fluorine impurity at the CSL Σ9 (114)[1-10] symmetric tilt boundary in fcc rhodium, areal solute density 1/1.23 nm⁻² | r2SCAN (remark: not checked against measurements; the host has moments that may be an artifact; the fracture surfaces are metastable) | surface binding energy of the solute relative to a substitutional site in bulk Rh, negative for binding, for the site inherited from the cleaved boundary: -3.82 eV